Task: estimate the a collision-limit estimate on PBE0-D3(BJ) result for the gas-phase reaction MoF3Cl2 → MoF3Cl + Cl (remark: not checked against measurements).
Answer: log10(k∞,max/s⁻¹) at 200 °C -9.5, log10(k∞,max/s⁻¹) at 300 °C -4.9 and log10(k∞,max/s⁻¹) at 400 °C -1.7

Q: What does DFT-r2SCAN give for a substitutional zinc impurity at the lanthanum site in hexagonal La2O3 [P-3m1, no. 164] (total magnetization (μB): 0 for q = -1, 1 for q = -2) (remark: one charge is never the lowest (negative U); one vibration describes it poorly; the host also self-traps holes; such values missed their lab check)?
A: The free-to-bound emission linewidth at 0 K (hole capture in charge state -2) is 0.44 eV.

Task: estimate the rev-vdW-DF2 result for the dissociation of adsorbed CH3CH(CH3)OH into adsorbed CH3CH(CH2)OH and H on Cu(111) (remark: not checked against measurements).
Answer: reaction energy with each species adsorbed separately 0.82 eV

Task: estimate the rev-vdW-DF2//r²SCAN+rVV10 result for the etch step *TaCl3 + *Cl → TaCl4(g) (the Ta is an adatom, and takes Cl from the terrace) on Ta(110) with 3.3 Cl per nm² on its terrace (1.23 nm² cell) (remark: not checked against measurements; the open-shell product is less sure).
Answer: overall activation barrier including product desorption (maximum energy increase from any state to a subsequent one) 4.90 eV

Q: What does r²SCAN+rVV10 give for the reaction GeH4(g) → GeH3* + H* (dissociative adsorption) at the two atoms of one dimer (bare Si and bare Si) on clean Si(001)-(2×1) with one C atom in the nearest equivalent top-layer site not bonded to the reaction site (2.36 nm² surface cell)?
A: The r(Ge-Si), bond formed, in the product geometry is 2.37 Å and the r(H-Si), bond formed, in the product geometry is 1.49 Å.

Q: What does rev-vdW-DF2 give for the reaction Ti(N(CH3)2)(NH2)* + H* → Ti(NH2)* + HN(CH3)2* on N/Ti-terminated TiN(100) (remark: the saddle is only one stage's, and another may be higher; DFT didn't follow the whole path)?
A: The breaking Ti-N bond distance at the TS is 3.54 Å, the N-H bond length in the transition state (forming bond) is 1.02 Å, the abs(ν_imag) at the TS, rigid slab is 77 1/cm, the net Bader charge of the adsorbate at the transition state is 0.26 e and the change in forward activation energy on including zero-point energy is 0.12 eV.

Task: estimate the HSE06 band edges on the r²SCAN+rVV10 line-up result for a shorted capacitor of tetragonal (P4mm) BaTiO3 (001) between Ag(001) electrodes (17 cation planes thick, ending in BaO, fcc Ag strained to fit the film, abrupt single-domain model) (remark: this method missed its lab check; sensitive to the k-mesh).
Answer: φ_Bn at the interface where P points from the electrode into the film 1.64 eV, electron barrier Φ_e at the interface with positive bound polarization charge 0.88 eV, Φ_p (P pointing away from the interface) 1.67 eV and p-type Schottky barrier with polarisation pointing towards the interface 2.43 eV

Q: What does DFT (LDA) give for anatase-phase TiO2 with 2 In substituted for Ti and 1 O atom removed in a cell of 12 formula units (energetically most favorable arrangement found, stress-free cell (P1), referred to ideal anatase axes with a ≤ b, mechanically clamped single-domain response at 0 K) (remark: the same calculation in r2SCAN+rVV10 missed its lab check)?
A: The smallest principal component of the static permittivity tensor is 21.4, the intermediate principal component of the diagonalized static dielectric tensor is 35.5 and the maximum principal static relative permittivity is 43.8.

Q: What does HISS give for a substitutional selenium impurity at the nitrogen site in β-Si3N4 (N site in a shell of 3 Si, mean radius 1.74 Å, charge states -2 and -3 with net moments of 1 μB and 0 μB respectively) (remark: it has rearranged away from the named sites; one charge is never the lowest (negative U))?
A: The configuration coordinate displacement ΔQ for the -2/-3 transition is 7.28 amu^½ Å and the largest shift in atomic position between the relaxed -2 and -3 charge states is 0.62 Å.

Q: What does DFT-PBEsol give for the band of the O-H stretch of weakly hydrogen-bonded OH bonded to Si (one mode per cell) at the reacting site before the step O-H* + RuCp2 → O-Ru(C5H5)* + CpH on (101) surface of α-cristobalite SiO2 with 4.9 Q³ silanols/nm² (cell area 1.6 nm²) (remark: not checked against measurements)?
A: The infrared band strength per cell for out-of-plane polarisation is 15 km/mol.

Task: estimate the r²SCAN+rVV10 result for vacancy-compensated Zn-doped Pca2₁ ZrO2, Zn on 3.12% of cation sites and vacancies on 1.56% of O sites ((111) film, +2% biaxial strain, Zr31ZnO63 SQS cell, single domain, axis 1 = long axis, axis 3 ∥ P (fluorite reference)) (remark: not checked against measurements).
Answer: piezoelectric tensor element e33 -1.30 C m⁻², piezoelectric tensor element e31 -2.28 C m⁻², piezoelectric tensor element e32 -2.10 C m⁻², piezoelectric tensor element e15 -0.30 C m⁻² and piezoelectric tensor element e24 0.77 C m⁻²

Q: What does RPBE//rev-vdW-DF2 give for SiHCl3 adsorbed on the Co/Si-terminated CoSi2(110) surface (remark: the same calculation in rev-vdW-DF2 missed its lab check; some starts fell apart, so it may be short-lived)?
A: The energy of adsorption (negative = exothermic) is 0.24 eV and the formation energy E_f with respect to gaseous HCl, SiH4 and H2 is -1.90 eV.

Task: estimate the RPBE//rev-vdW-DF2 result for the CH3OH* + Cl* → CH3O* + HCl* step on the (110) surface of Mo (remark: not checked against measurements).
Answer: reaction energy with each species adsorbed separately 0.98 eV

Task: estimate the DFT-r2SCAN result for 4H-SiC (P63mc) with Ge on 1.56% of the C sites (7.6×10²⁰ cm⁻³) (periodic array of neutral dopants, site beside 4 Si (quasi-cubic), at the undoped r2SCAN lattice, site symmetry 3m, no spin-orbit coupling) (remark: not checked against measurements; another form is close in energy, and other methods may prefer it).
Answer: dopant-induced CB edge shift (host-core reference) -0.021 eV, spectral weight retained by the conduction band edge 81 % and Ge contribution to the conduction band minimum 1.1 %

Task: estimate the r²SCAN+rVV10 result for wurtzite AlN with Zn on 8.33% of the cation sites and Si on 8.33% of the cation sites ((0001) film at 0% biaxial strain, one quasi-random Al40Zn4Si4N48 cell) (remark: not checked against measurements).
Answer: lattice constant a 3.101 Å and cell length c 4.988 Å

Task: estimate the DFT-HSE06 result for Rh3Se8 [R-3, no. 148] (crystal structure from r2SCAN).
Answer: ballistic conductance per unit area across the (0001) plane 0.0652 ×10¹⁵ S/m², ballistic conductance per unit area across the (10-10) plane 0.238 ×10¹⁵ S/m², ballistic conductance per unit area across the (11-20) plane 0.235 ×10¹⁵ S/m² and ballistic conductance per unit area across the (10-11) plane 0.196 ×10¹⁵ S/m²

Q: What does ωB97X-D3(BJ) give for the gas-phase abstraction reaction of SiH3N(CH3)2 with NH2 to give SiH2N(CH3)2 and NH3?
A: The doublet TS entropy relative to isolated reactants (T = 298 K, p = 1 bar) is -130.4 J/(mol K) and the ZPE(TS) − ΣZPE(isolated reactants) for the doublet path is 1.8 kJ/mol.

Q: What does r²SCAN+rVV10 give for the reaction C=C + HF → C(F)-CH of one molecule with one C=C bond in C96H54 model of a-C:H at 36 at% H (at one 1.35 Å bond picked for a low transition state, with the attacked C bonded to 3 C, and the double bond's other C to 3 C at angles of 109° and 115° to the bond) (remark: this method missed its lab check on reaction energies; the glass is a bond-switching model)?
A: The energy of reaction from the separated gas molecule and glass, negative when energetically favored is -0.08 eV.

Task: estimate the DFT-r2SCAN result for an O atom (bonded to 1 In, 1 Ga and 2 Zn; 2.50 Å from the defect) at an O vacancy (charge +2; the missing O was bonded to 1 In, 2 Ga and 1 Zn; nearest metals In at 2.3 Å, Zn at 2.3 Å, Ga at 2.4 Å, Ga at 2.7 Å and Ga at 2.9 Å) in non-crystalline InGaZnO4 (remark: such values missed their lab check; a learned potential made the glass; includes a lasting rearrangement of the glass).
Answer: ¹⁷O QCC (C_Q) -2.91 MHz and EFG asymmetry parameter η 0.77

Task: estimate the binary-encounter-Bethe (BEB) theory on Hartree-Fock orbitals with an ωB97M-V threshold result for gaseous CH2FO (name: fluoromethoxy radical) (remark: not checked against measurements).
Answer: total electron impact ionisation cross-section at 200 eV 3.99 Å², total electron impact ionisation cross-section at 500 eV 2.58 Å² and total electron impact ionisation cross-section at 1000 eV 1.63 Å²

Task: estimate the DFT-PBEsol result for iridium cluster containing 2 atoms, supported on rhodium(111) (before reaction with the surface) (remark: the same calculation in r2SCAN+rVV10 missed its lab check).
Answer: energy of the heaped or upright form less the flat-lying form 2.20 eV

Task: estimate the CCSD(T)//ωB97X-D3(BJ) result for the vapor-phase elimination of atomic Cl from CoHCl to give CoH (remark: not checked against measurements; spin-contaminated).
Answer: BDE at 0 K 4.10 eV

Task: estimate the DD-RSH-CAM result for magnesium in an interstitial position in alpha-BeO (remark: the guest may have taken a host atom's site; this charge state isn't settled).
Answer: r_min(Mg–O), charge state q = -1 1.89 Å and r_min(Mg–O), charge state q = -2 1.89 Å

Task: estimate the r²SCAN+rVV10//rev-vdW-DF2 result for the reaction cyclo[CH(SiCl3)CHCHCHCH]* → cyclo[CH(SiCl2)CHCHCHCH]* + Cl* on Si-terminated MnP-type RhSi(011) (axes b < a < c) (remark: the same calculation in rev-vdW-DF2 missed its lab check).
Answer: forward barrier E_a,fwd, referenced to the adsorbed reactant 1.47 eV and E_a,app (from the gas-phase reactant) -0.49 eV